{"formula": "hexagonal GaZnLa3Se7", "sg": "P63", "case": "missing Ga atom", "xc": "r2SCAN+rVV10 with HSE06 band edges", "remark": "further charges may be stable", "zero phonon line (electron capture at charge -2) [eV]": 1.32, "relaxation energy (electron capture at charge -2) [eV]": 0.42, "mean phonon energy (electron capture at charge -2) [meV]": 16, "lower bound on the Huang Rhys factor (electron capture at charge -2)": 27.2, "classical barrier to nonradiative capture (electron capture at charge -2) [eV]": 0.47, "emission peak if radiative (electron capture at charge -2) [eV]": 0.90}
{"formula": "rhombohedral Al4Zr2C5", "sg": "R-3m", "case": "(10-11) face, C-terminated, with Zr and Al beneath", "xc": "DFT (r2SCAN)", "work function [eV]": 5.01}